{"compound": "YCF", "space_group": "C2/m", "method": "DFT (r2SCAN)", "bulk modulus [GPa]": 77}
{"compound": "NbIn", "space_group": "P4/nmm", "method": "r2SCAN+rVV10", "bulk modulus [GPa]": 125}